{"compound": "InAlSn", "space_group": "#164", "method": "DFT-r2SCAN", "mass per unit volume [g/cm^3]": 6.14, "energy of cohesion [eV per atom]": 3.03, "total density of states (TDOS) at EF [per eV per atom]": 0.41}
{"compound": "Ag3NiNbO5", "space_group": "#2", "method": "r²SCAN+U", "calculated energy gap [eV]": 1.18}
{"compound": "Mn2Ga2Sn3Si2", "space_group": "#139", "method": "DFT-PBEsol", "net magnetization [μB/atom]": 0.00}
{"compound": "LaCoC", "space_group": "#131", "method": "DFT-PBEsol", "net magnetization [μB/atom]": 0.00}
{"compound": "CoPd3Se4", "space_group": "P42/m", "system": "double counting: fixed, bands: pbesol, kelvin: 600", "method": "PBEsol+DMFT at 600 K with a fixed double counting, paramagnetic", "DMFT gap in the paramagnetic phase [eV]": 0.0, "largest long-time local moment (z component, paramagnetic DMFT) [μB]": 1.23, "maximum DMFT instantaneous local moment √⟨m_z²⟩ [μB]": 1.57}
{"compound": "SrZr2NbN5", "space_group": "#61", "method": "DFT-r2SCAN", "mass per unit volume [g/cm^3]": 6.05, "E_compound − E_competing phases [meV atom⁻¹]": -38, "energy of cohesion [eV per atom]": 6.41}
{"compound": "Cr2Mo4O9", "space_group": "P-3", "method": "r²SCAN+U", "calculated energy gap [eV]": 2.67}
{"compound": "LiAl2SiB6O13(OH)3", "space_group": "#8", "method": "DFT-r2SCAN", "ΔEf [eV per atom]": -2.43}
{"compound": "Ag2Be2SnS5", "space_group": "#9", "method": "r²SCAN+rVV10", "cell volume per atom [Å^3/atom]": 19.2}
{"compound": "FeGa2AlO6", "space_group": "#187", "method": "r²SCAN+U", "cell volume per atom [Å^3/atom]": 10.0}
{"compound": "CrRu3Ga2", "space_group": "#164", "method": "DFT-r2SCAN", "maximum atomic magnetic moment μ_max [μB]": 2.52, "saturation magnetisation μ_0M_s [T]": 0.24, "Fermi-level spin polarization magnitude [%]": 32, "energy gain of the FM state over the most stable alternative spin configuration [meV per magnetic atom]": 7}
{"compound": "WFeBi2", "space_group": "#129", "method": "r²SCAN+rVV10", "remark": "the magnetic order is undecided", "maximum atomic magnetic moment μ_max [μB]": 2.98, "saturation magnetisation μ_0M_s [T]": 0.34, "Fermi-level spin polarization magnitude [%]": 18, "energy gain of the FM state over the most stable alternative spin configuration [meV per magnetic atom]": 0.0}
{"compound": "SrIn2ZrN4", "space_group": "#164", "method": "DFT-r2SCAN", "cell volume per atom [Å^3/atom]": 15.0}
{"compound": "MnFe3In3GaO12", "space_group": "#15", "method": "r²SCAN+U", "rigidity modulus [GPa]": 74, "Young's modulus (Y) [GPa]": 197}
{"compound": "Cs2ZnSb2Te5", "space_group": "#11", "method": "HSEsol", "calculated energy gap [eV]": 1.09}
{"compound": "W4Ge3", "space_group": "#12", "method": "DFT-r2SCAN", "cell volume per atom [Å^3/atom]": 15.3}